Calculated properties

| Crystal | System | Method | Remark | Result |
|---|---|---|---|---|
| N on O's site in amorphous InGaZnO4 (cooled at 3 K/ps) | charge -1, as a nitride ion, with N bonded to Ga at 1.87 Å, Zn at 1.94 Å, In at 2.07 Å, In at 2.15 Å | r2SCAN meta-GGA | a learned potential made the glass | highest harmonic LVM wavenumber of the defect in a rigid host 689 cm⁻¹; Bader charge q_Bader of that N -1.55 e |
| amorphous SiO2 with 4.1 OH per nm² | reaction O-[C4H12NSi]* + Ta(NMe2)5 → O-Ta(NMe2)4* + [C4H12NSi]NMe2 (Ta(NMe2)5 = pentakis(dimethylamido)tantalum) at a full inhibitor layer of bis(dimethylamino)dimethylsilane (bound by SiMe2(NMe2)2 + H* → SiC4H12N* + C2H7N; 2.1 per nm²), 1.45 nm² cell, gas at 10 Pa | transition-state theory on r2SCAN+rVV10 | not checked against measurements; a higher saddle may lie on the way; an unconfirmed saddle; one patch of a glass that a learned potential made; the slab has a lower form; with estimated vibrations | log10 of the net rate per site in s⁻¹ at 150 °C, ignoring competing reactions -37.9; log10 of the net rate per site in s⁻¹ at 250 °C, ignoring competing reactions -31.8; log10 of the net rate per site in s⁻¹ at 350 °C, ignoring competing reactions -27.6 |